Q: What does DD-PBE0 on HSE06 geometries give for an interstitial nitrogen atom in corundum (Al2O3) (charge +2, spin 1/2, about C1 symmetry, nucleus: Al with 6 O at 1.84 to 2.03 Å, 2.6 Å from the atom with the most spin) (remark: a lower, rearranged state exists; the isotropic part lacks core polarization)?
A: The isotropic hyperfine parameter a for ²⁷Al is 16.8 MHz and the ²⁷Al dipolar hyperfine coupling b (A∥ = a_iso + 2b) is 1.72 MHz.

Q: What does DD-PBE0 on HSE06 geometries give for the vacancy-boron pair (V_Al–B_Al) in wurtzite AlN [P63mc] (charge 0, spin 3/2, about C1 symmetry, nucleus: Al with 4 N at 1.86 to 1.91 Å, 5.28 Å from the atom with the most spin) (remark: the isotropic part lacks core polarization)?
A: The isotropic hyperfine parameter a for ²⁷Al is -8.59 MHz and the ²⁷Al dipolar hyperfine coupling b (A∥ = a_iso + 2b) is 0.30 MHz.